Calculated properties

1. rhombohedral Al5N2PAs2 (R3m, No. 160): PET-OMat-S (machine-learned potential) lowest optical phonon at the zone centre (negative if imaginary) 47.07 cm⁻¹